Calculated properties

In experiments on ZrC (Fm-3m), a = 4.68 Å (fcc) and the density is 6.56 g/cm³ (cubic, theoretical). Within PBEsol, rock-salt ZrC [Fm$\bar{3}$m, no. 225] is found to have a lattice constant a of 4.669 Å, a density of 6.736 g/cm³, a mean distance to the nearest neighbour of 2.335 Å, a shortest distance from C to its first shell of neighbours of 2.335 Å and a longest distance from C to its first shell of neighbours of 2.335 Å. As measured, CuAlTe2 (I-42d) has a band gap of 2.06 eV (approximate). Within mBJ, chalcopyrite CuAlTe$_{2}$ is found to have a calculated band gap of 1.87 eV. Within r2SCAN+D4, B$_{2}$AlN$_{3}$ [Imm2, no. 44] is found to have a mean electron effective mass of 0.40 m_e. NaTaN$_{2}$ [R$\bar{3}$m, no. 166] was studied in PBEsol, where its elastic constant C33 equals 202.8 GPa, its elastic constant C44 equals 54.42 GPa, its Poisson's ratio (Hill average) equals 0.214, its longitudinal speed of sound in a polycrystal equals 5.855 km/s, its transverse speed of sound in a polycrystal equals 3.533 km/s and its elastic Debye temperature equals 510.6 K.